Simulation summary

With hybrid DFT (HSE06), we obtain for a Si vacancy near the SiO$_2$ interface on both polar faces of 4H-SiC (model 4) (in 4H-SiC, 1.3 Å from C-face SiO$_2$/4H-SiC(000-1) interface 2, site coordinated by 4 C) (remark: one site in one model; one charge is only metastable; the defect moves or rebonds away from this site; this method missed its lab check; includes rebonding) an E$_{vert}$(-3 → -2) − E$_V$ in 4H-SiC of 2.47 eV, a structural relaxation energy after vertical charging, q = -3 to q = -2 of 1.78 eV and a ΔQ (-2/-3) of 11.9 amu^½ Å.
With hybrid DFT (HSE06), we obtain for V_C near the Al$_2$O$_3$/4H-SiC(0001) interface (depth 5.9 Å in 4H-SiC from interface 2, C-face (000-1) 4H-SiC/Al$_2$O$_3$, 4-fold Si-coordinated site) (remark: one site in one model; a metastable level; this method missed its lab check; includes rebonding) an E$_{vert}$(-1 → -2) − E$_V$ in 4H-SiC of 3.55 eV, a structural relaxation energy after vertical charging, q = -1 to q = -2 of 0.77 eV, an E$_{vert}$(-2 → -1) − E$_V$ in 4H-SiC of 2.18 eV, a structural relaxation energy after vertical charging, q = -2 to q = -1 of 0.61 eV and a ΔQ (-1/-2) of 2.6 amu^½ Å.